- La4RhPTe2 in P2/m: r2SCAN+rVV10 average Bader volume of La 23.5 Å³, average Bader volume of Rh 33.1 Å³, average Bader volume of P 32.8 Å³, average Bader volume of Te 42.0 Å³
- BaAu4Ge2 in C2/m: r2SCAN average Bader volume of Ba 24.3 Å³, average Bader volume of Au 24.2 Å³, average Bader volume of Ge 18.6 Å³
- NiPd3Sb2 in Ibam: r2SCAN average Bader volume of Ni 11.7 Å³, average Bader volume of Pd 17.4 Å³, average Bader volume of Sb 19.7 Å³
- Ta6NbAl in Pm-3: r2SCAN average Bader volume of Ta 18.4 Å³, average Bader volume of Nb 17.3 Å³, average Bader volume of Al 14.8 Å³
- FrIrCl6 in R-3m: r2SCAN+rVV10 average Bader volume of Fr 42.9 Å³, average Bader volume of Ir 13.5 Å³, average Bader volume of Cl 29.3 Å³
- Y4FeGa6Ge6 in Im-3m: r2SCAN average Bader volume of Y 15.3 Å³, average Bader volume of Fe 13.6 Å³, average Bader volume of Ga 18.6 Å³, average Bader volume of Ge 21.9 Å³
- Mg8RuPt2 in Immm: r2SCAN average Bader volume of Mg 6.7 Å³, average Bader volume of Ru 51.9 Å³, average Bader volume of Pt 45.3 Å³
- V2Co2Pt in P4/mbm: r2SCAN average Bader volume of V 9.1 Å³, average Bader volume of Co 12.2 Å³, average Bader volume of Pt 18.5 Å³
- hafnium(III) iodide (HfI3) in P63/mcm: r2SCAN+rVV10 average Bader volume of Hf 15.0 Å³, average Bader volume of I 44.4 Å³
- SrNi6Zn6 in Immm: r2SCAN average Bader volume of Sr 15.8 Å³, average Bader volume of Ni 13.3 Å³, average Bader volume of Zn 13.4 Å³
- C12H12Br2N2Zn in P-1: r2SCAN+rVV10 average Bader volume of N 13.9 Å³, average Bader volume of H 6.6 Å³, average Bader volume of Zn 12.6 Å³, average Bader volume of C 10.5 Å³, average Bader volume of Br 40.0 Å³
- SrCaZn2 in R3m: r2SCAN average Bader volume of Sr 30.1 Å³, average Bader volume of Ca 30.5 Å³, average Bader volume of Zn 33.1 Å³